First-principles data

Crystal  Space group  Theory  Result
CaInO8P2  C2/m, No. 12  r2SCAN meta-GGA  magnetic moment per atom 0.08 μ_B/atom
Fe2MnV3  P4/mmm, No. 123  r2SCAN meta-GGA  absorption cross section per unit volume of a small sphere in water from 400 to 700 nm 11 μm²/μm³; absorption cross section per unit volume of a small sphere in water from 700 to 1350 nm 6.4 μm²/μm³
BaGa2Mg3  C2/m, No. 12  r2SCAN meta-GGA  V_zz at the Ba nucleus 3.55 ×10²¹ V/m²; Ba-site field-gradient asymmetry parameter 0.80; magnitude of C_Q(Ba) 20.3 MHz; highest nuclear quadrupole resonance frequency of barium 11.2 MHz
CuF6Te  Cc, No. 9  r2SCAN+U  size of the spin moment per copper atom with spin-orbit interaction included 0.77 μ_B
K2LiF4  C2/m  r2SCAN meta-GGA  calculated insulating-spin bandgap 8.44 eV
NiSiZn  P4/nmm, No. 129  r2SCAN meta-GGA  reflectivity at 450 nm 44 %; reflectivity at 550 nm 46 %; reflectivity at 633 nm 51 %; reflectivity at 650 nm 53 %
Cs4Pa3UO12  Im-3m  r2SCAN meta-GGA  valence band edge splitting ΔE_v between spin channels 1.38 eV; energy separation between the spin-up and spin-down conduction band minima 0.01 eV
Ag3BiSe3  R-3, No. 148  HSE06 hybrid DFT  calculated band-gap energy 1.45 eV
ordered Ba0.2Ca0.8Pd  P4/mmm, No. 123  r2SCAN meta-GGA  lightness (L*) 83; CIELAB a* -1; b* 16; CIELAB chroma C* 16
AuLaMg2Sn  I4mm, No. 107  r2SCAN meta-GGA  calculated band gap including spin-orbit coupling 0.00 eV
Br6Cs2RbY  P21/c, No. 14  r2SCAN+rVV10 shifted to the HSE06 gap  energy at which direct absorption first reaches 1 per micrometre 5.86 eV; calculated absorption edge offset above E_g 0.08 eV; energy at which direct absorption first reaches 10 per micrometre 5.99 eV; direct absorption coefficient at 589 nm 0.00 per μm; ideal solar cell efficiency for a 0.5 μm thick absorber with direct absorption only 0.0 %
CrMn2Ru3  C2/c, No. 15  r2SCAN meta-GGA  magnetic moment per atom 0.00 μ_B/atom
Co2Ni2Pt3  C2/m, No. 12  r2SCAN meta-GGA  size of the spin moment per cobalt atom with spin-orbit interaction included 2.15 μ_B; size of the spin moment per nickel atom with spin-orbit interaction included 0.86 μ_B; size of the spin moment per platinum atom with spin-orbit interaction included 0.29 μ_B; net spin magnetic moment including spin–orbit interaction 6.52 μB per formula unit
Ag5Au12Ga2  C2/m, No. 12  r2SCAN meta-GGA  occupation n_4p per Ga atom 2.6; occupied Ga 4p band center relative to the Fermi level -4.27 eV
Ba2La2Sb2O  I4/mmm  r2SCAN+rVV10  La atomic magnetic moment μ(La) 0.03 μ_B
GeMnTb  Pnma, No. 62  r2SCAN meta-GGA  Tb 5d projected DOS at the Fermi level (states/eV per Tb atom) 0.63; Mn 3d projected DOS at the Fermi level (states/eV per Mn atom) 0.59; Ge 4s projected DOS at the Fermi level (states/eV per Ge atom) 0.012; Ge 4p projected DOS at the Fermi level (states/eV per Ge atom) 0.090